| compound | space group | case | theory | remark | result |
|---|---|---|---|---|---|
| Sc5Ga3N8 | C222 | - | r2SCAN meta-GGA | - | volume per atom 10.8 Å³ per atom |
| BiY2FeO6 | R3 | - | DFT-LDA | not the ground state | net magnetic moment μ 0.50 μB/atom |
| cubic Ba₂UNiO₆ | Fm3̄m | - | GGA-PBEsol | - | net magnetic moment μ 0.20 μB/atom |
| tetragonal Y₃ZnN | P4/mmm | - | SevenNet-0 (machine-learned potential) | - | formation energy from the elements -0.78 eV per atom |
| tetragonal MnAlSn | P4/nmm | up-up-down-down antiferromagnetic order | GGA-PBEsol | - | net magnetic moment μ 0.00 μB/atom |
| Li2RuO3 | Immm | - | MACE-MPA-0 (machine-learned potential) | - | formation energy from the elements -1.62 eV per atom |
| C8H6N2O2Se4 | P-1 | on the lattice of C8H6N2O2S4 | rVV10 | - | average electron effective mass 0.43 m_0 |
| monoclinic TaPt₂Se₄STe | Cm | - | GGA-PBEsol | - | volume per atom 21.4 Å³ per atom |
| triclinic NiTa₂Cl₁₂ | P1̄ | - | r²SCAN+rVV10 | - | net magnetic moment μ 0.13 μB/atom |
| cubic KBaBi | F4̄3m | - | GGA-PBEsol | - | formation energy from the elements -0.69 eV per atom |
| NaCl-type indium phosphide | - | +2.4% strain applied along the [110] axis | r2SCAN meta-GGA | - | near-Fermi-level density of states (DOS, window half-width ≈ 0.2 eV) 0.511 states/eV per atom; mean Fermi speed 6.845 10⁵ m/s; uniaxial tensile stress (negative in compression) 2.613 GPa |
| tetragonal RuPtCuAl₆ | P4mm | - | HSE06 hybrid DFT | doubtful: it includes the strain energy of another functional's geometry | formation energy from the elements -0.50 eV per atom |